r2SCAN meta-GGA run on VCu2Au (space group Pbcm) finished: net moment = 0.00 μB per atom
r²SCAN+rVV10 run on As5F3 (space group P-3) finished: net moment = 0.00 μB per atom
r2SCAN meta-GGA run on WC (space group Fm-3m) finished: net moment = 0.00 μB per atom
r²SCAN+U run on InVO3 (space group P4mm) finished: net moment = 0.00 μB per atom
r2SCAN meta-GGA run on GeS2 (space group P-3m1) finished: net moment = 0.00 μB per atom
r²SCAN+rVV10 run on SnSe7 (space group P-1) finished: net moment = 0.00 μB per atom
r²SCAN+U+rVV10 run on NiW2O7 (space group Cc) finished: net moment = 0.00 μB per atom
r²SCAN+rVV10 run on IrZn2Sb (space group P-3m1) finished: net moment = 0.00 μB per atom
r2SCAN meta-GGA run on Ga2GeO5 (space group Cmcm) finished: net moment = 0.00 μB per atom
r²SCAN+rVV10 run on AgGa4P3Se2 (space group P-4m2) finished: net moment = 0.00 μB per atom
r²SCAN+rVV10 run on AgC2Sb (space group P-1) finished: net moment = 0.00 μB per atom
r2SCAN meta-GGA run on ZrSiO4 (space group P2/c) finished: net moment = 0.00 μB per atom
r2SCAN meta-GGA run on LiSr3Ni2N3 (space group Cccm) finished: net moment = 0.00 μB per atom
r²SCAN+rVV10 run on YC3N5 (space group P-1) finished: net moment = 0.00 μB per atom
r²SCAN+U run on CoCrZrO5 (space group P-1) finished: net moment = 0.12 μB per atom
r²SCAN+U run on Li2Fe3O5 (space group Pnna) finished: net moment = 0.00 μB per atom